First-principles data

compound, case, functional, remark, result
gaseous Ni(CO)2(NCMe), name: (acetonitrile)dicarbonylnickel, CCSD(T)//ωB97X-D3(BJ), not checked against measurements; the ion may have a lower form; spin-contaminated, adiabatic EA 0.17 eV
gaseous TiCpF2, name: (cyclopentadienyl)difluorotitanium, CCSD(T)//ωB97X-D3(BJ), not checked against measurements; a ground state's spin is unsure, adiabatic EA 0.48 eV; vertical electron detachment energy of the anion 0.87 eV
gaseous Mo(PH3), name: (phosphine)molybdenum, PBE0-D3(BJ)//ωB97X-D3(BJ), "not checked against measurements; a species has a lower, rearranged form", adiabatic electron affinity EA_ad (anion fragments into a weakly bound complex) 0.31 eV
gaseous NiCl2(NCMe), name: (acetonitrile)dichloronickel, ωB97M-V//ωB97X-D3(BJ), not checked against measurements; the ion may have a lower form, adiabatic electron affinity EA_ad (anion fragments into a weakly bound complex) 2.51 eV
gaseous GeH3(OSiMe3), name: (trimethylsiloxy)germane, CCSD(T)//ωB97X-D3(BJ), not checked against measurements; the ion is at best metastable, adiabatic EA -0.55 eV; vertical electron detachment energy of the anion 1.50 eV
gaseous LaCl(OEt), name: chloro(ethoxo)lanthanum, ωB97M-V//ωB97X-D3(BJ), not checked against measurements, adiabatic EA 0.92 eV
gaseous Ga(NHtBu)2, name: bis(tert-butylamido)gallium, ωB97M-V//ωB97X-D3(BJ), not checked against measurements, adiabatic EA 1.63 eV
gaseous ZrPh(OMe)2, name: dimethoxo(phenyl)zirconium, ωB97M-V//ωB97X-D3(BJ), not checked against measurements; a ground state's spin is unsure, adiabatic EA 0.42 eV
gaseous W(CO)5(CNMe), name: pentacarbonyl(methyl isocyanide)tungsten, ωB97M-V//ωB97X-D3(BJ), not checked against measurements, adiabatic electron affinity EA_ad (anion fragments into a weakly bound complex) 0.30 eV; vertical detachment energy of the anion (weakly bound fragments) 2.67 eV
gaseous NiMe(cod), "name: (1,5-cyclooctadiene)(methyl)nickel", ωB97M-V//ωB97X-D3(BJ), not checked against measurements, adiabatic electron affinity (rearranged anion) 0.18 eV
gaseous TaOCl, name: chlorooxotantalum, r²SCAN-D4//ωB97X-D3(BJ), not checked against measurements; a ground state's spin is unsure; lacks the spin-orbit correction; lacks much of the ion's spin-orbit lowering, adiabatic EA 1.65 eV
gaseous Ga(OH)(Me-amd)2, "name: bis(N,N'-dimethylacetamidinato)(hydroxo)gallium", PBE0-D3(BJ)//ωB97X-D3(BJ), not checked against measurements; the ion is at best metastable; a dipole-bound anion wouldn't show in this basis, adiabatic electron affinity (rearranged anion) -0.13 eV
gaseous Ir(acac), name: (acetylacetonato)iridium, CCSD(T)//ωB97X-D3(BJ), not checked against measurements; a ground state's spin is unsure, adiabatic EA 0.73 eV
gaseous Ge(dmae)2, name: bis(2-dimethylaminoethoxo)germanium, PBE0-D3(BJ)//ωB97X-D3(BJ), not checked against measurements; the ion is at best metastable, adiabatic electron affinity (rearranged anion) -0.51 eV; vertical detachment energy (VDE) of the structurally rearranged anion 0.78 eV
gaseous IrCp(vtms)(CO), name: carbonyl(cyclopentadienyl)(vinyltrimethylsilane)iridium, ωB97M-V//ωB97X-D3(BJ), not checked against measurements; the ion is at best metastable; a dipole-bound anion wouldn't show in this basis, adiabatic EA -0.10 eV